First-principles data

CoRuWSi3 [Pmm2]
functional: DFT-PBEsol
computed band gap: 0.0 eV

MnPt2Ni9, (0001) film, about 12 Å thick ({111} on the underlying cubic axes)
functional: DFT (r2SCAN)
computed band gap: 0.0 eV

FeNb2B2 [P4/mbm]
functional: hybrid DFT (HSE06)
computed band gap: 0.0 eV

RbO2F2 [C2/m]
functional: HSEsol
computed band gap: 0.0 eV

RhRu4(10-10) [P-3m1], 9.3-Å-thick slab
functional: WC
computed band gap: 0.0 eV

LuLiSTe(11-20) [P3m1], 6.1-Å-thick slab
functional: DFT (LDA)
computed band gap: 1.6 eV

GaZnZr4 [P4/mcc]
functional: hybrid DFT (HSE06)
computed band gap: 0.0 eV

SrSeO4(001) [I41/a], 6.1-Å-thick slab
functional: hybrid DFT (HSE06)
computed band gap: 5.8 eV

Rb2PdF3Cl [Amm2], (110) surface, 7.1 Å film
functional: HISS
computed band gap: 5.1 eV

Cu2CaBaSi2(11-20) [P-3m1], 8.2-Å-thick slab
functional: DFT (r2SCAN)
computed band gap: 0.0 eV

CuUBa2O6(100) [I4/m], 5.7-Å-thick slab
functional: HISS
computed band gap: 3.7 eV

RuPtP, (110) film, about 8 Å thick, with Au for the outermost Pt
functional: hybrid DFT (HSE06)
computed band gap: 0.0 eV

Rh5ZrSc4 [P4/mmm]
functional: HSE03
computed band gap: 0.0 eV

Mo6TaNb2 [C2/m]
functional: hybrid DFT (HSE06)
computed band gap: 0.0 eV

Ti2Ge [I4/mmm], (001) surface, 14.3 Å film
functional: HISS
computed band gap: 0.0 eV

Sn4MoS10 [C2/m], two-dimensional crystal, 1-layer slab
functional: PBEsol+DMFT
computed band gap: 0.0 eV